Compound & Symmetry & Case & Theory & Remark & Result \\
\hline
Sc2IrCo3 & R-3m & neutral Sc-on-Ir antisite, 24-atom cell, from the pure elements & DFT-r2SCAN & - & E$_f$ 2.63 eV \\
orthorhombic perovskite ZnGeO$_3$ & - & Ga atom occupying a Zn lattice site (GaZn), 1 in 8 & DFT-r2SCAN & doubtful & substitutional energy 1.26 eV \\
FeAg$_3$C$_6$N$_6$ & No. 162 & B atom occupying a C lattice site (BC), 1 in 12 & vdW-DF2 & doubtful: it includes the strain energy of another functional's geometry & substitutional energy 1.40 eV \\
Nb$_4$B$_2$SnS & No. 187 & (11$\bar{2}$0)-oriented surface, 4.9 Å film & DFT-r2SCAN & - & avg. NN distance r$_{NN}$ 2.316 Å; film thickness (nucleus to nucleus) 3.909 Å; minimum interatomic distance 2.179 Å \\
CuAg3 & P63/mmc & - & SCAN & doubtful: it includes the strain energy of another functional's geometry & alloy formation energy referenced to the P63/mmc phases of silver and copper 79.63 meV/atom \\
CsRbMgSn & Amm2 & neutral Mg-on-Sn antisite (site 1 of 2), 32-atom cell & DFT (LDA) & - & total magnetic moment per cell 0.000 μ_B; maximum atom-resolved spin moment 0.000 μ_B \\
Y$_2$PtZn$_3$ & No. 25 & - & DFT-r2SCAN & - & N(E) within ~0.4 eV of E$_F$ 0.590 states/eV per atom \\
SrCaBi$_6$ & No. 123 & Ba atom occupying a Sr lattice site (BaSr), 1 in 4 & PET-OMAD-S (machine-learned potential) & - & substitutional energy -0.12 eV \\
BaNiCu$_2$ & No. 166 & Pd atom occupying a Cu lattice site (PdCu), 1 in 16 & vdW-DF2 & doubtful: it includes the strain energy of another functional's geometry & substitutional energy -0.62 eV \\
ScNiGa$_2$ & No. 63 & (010)-oriented surface, 18.9 Å film & DFT-PBEsol & - & surface energy 1.51 J/m² \\
D03-ordered Fe$_3$Al & - & Co atom occupying a Fe lattice site (CoFe) (next to 8 Fe), 1 in 24 & BEEF-vdW & - & N(E) within ~0.4 eV of E$_F$ 0.952 states/eV per atom; spin polarization P close to the Fermi level -48.12 %; total magnetic moment per cell 49 μ_B; maximum atom-resolved spin moment 2.425 μ_B \\
Hf$_2$NiGe$_2$ & No. 12 & (001)-oriented surface, 8.5 Å film & DFT-PBEsol & - & workfunction 3.97 eV \\